compound, system, theory, remark, result
"InGaZnO4 (amorphous, quench rate = 270 K/ps)", "O atom (bonded to 1 Ga and 3 Zn; 3.25 Å from the defect) at an O vacancy (charge 0; the missing O was bonded to 1 In, 1 Ga and 2 Zn; nearest metals In at 1.6 Å, Zn at 1.8 Å, Ga at 2.3 Å, Zn at 2.8 Å and Ga at 3.4 Å)", HSE06 on r2SCAN geometries, such values missed their lab check; a learned potential made the glass, nuclear quadrupole coupling constant C_Q of ¹⁷O -3.62 MHz
*AlBr2Cl → *AlBr2 + *Cl on the Al/Sc-terminated Al3Sc(111) facet, -, harmonic transition-state theory on optB88-vdW//rev-vdW-DF2, the same calculation in rev-vdW-DF2 missed its lab check on barriers, "log10(k_f/s⁻¹) at 200 °C 10.3; log10(k_f/s⁻¹) at 300 °C 10.7; log10(k_f/s⁻¹) at 400 °C 10.9; log10 of the site-normalized backward rate constant in s⁻¹ at unit coverages, 300 °C 9.7; log10 of the reactive sticking probability at 300 °C 0.0"
amorphous Ga2O3, "O atom (neighbours Ga at 1.88 Å (which has 5 O), Ga at 1.90 Å (5 O), Ga at 1.95 Å (5 O); H at 2.21 Å; 2.21 Å from the defect) at interstitial H (charge 0; as H on metal; nearest metals Ga at 1.8 Å, Ga at 2.5 Å, Ga at 2.5 Å, Ga at 2.8 Å and Ga at 3.0 Å)", r²SCAN, a learned potential made the glass; this form is never the stable one in HSE06, A_iso(¹⁷O) -46.4 MHz; principal ¹⁷O HFCC (smallest in magnitude) -34.4 MHz; principal ¹⁷O hyperfine coupling constant of intermediate magnitude -34.7 MHz; principal ¹⁷O HFCC (largest in magnitude) -69.9 MHz
surface step SiH4* + Br* → SiH3* + HBr* on an Mo(110) slab carrying 6.2 preadsorbed Br atoms per nm², 1.12 nm² surface supercell, RPBE//rev-vdW-DF2, "an adsorbed state may be short-lived; it may split as it lands; the barrier may be too high, as the path starts above the reactants' lowest state; only an estimate, as no saddle converged; further bonds break past the saddle", activation barrier from reactants adsorbed at infinite separation 2.15 eV
diamond (C), "H_i center, charge +1, C1 but nearly C2 symmetry, atom: the defect's H, with 2 C as neighbours", r²SCAN, -, C–H–C bond angle 131 deg
GaN(10-10) surface without adsorbates, "reaction Ga(CH3)3(g) → Ga(CH3)2* + CH3* (dissociative adsorption; Ga(CH3)2 goes to the N atom and CH3 to the Al atom) at two bonded surface atoms (bare Al and bare N), surface cell area 1.32 nm²", RPBE//r2SCAN+rVV10, not checked against measurements, "reaction energy ΔE, separated reactants → product -1.19 eV"
Si-N bond scission by aqueous HCl in Si(NH2)2F-NHSiH3 (a model cluster for Si3N4), "associative mechanism, not the lowest pathway located, 3 additional explicit waters, preformed etchant complex at 1 mol/L", ωB97M-V/SMD//B3LYP-D4, this method missed its lab check; ωB97M-V's Si-N barriers are far below those from measured etch rates, "overall free-energy barrier ΔG‡ (25 °C, largest climb from the reactants or any earlier minimum) 115.4 kJ/mol"
β-Si3N4(0001) surface terminated with 6.0 NH2 and 6.0 NH per nm², "band of the C-H stretch of CH3 bonded to N (the higher in wavenumber of 2 such; 2 modes per cell) at the reacting site after the step N-H* + SiMe3(NMe2) → N-SiMe2(NMe2)* + CH4, 1.5 nm² supercell", rev-vdW-DF2, such values missed their lab check in r2SCAN+rVV10; the product may have lower forms, intensity-weighted harmonic frequency ΣI_iω_i/ΣI_i 2905 cm-1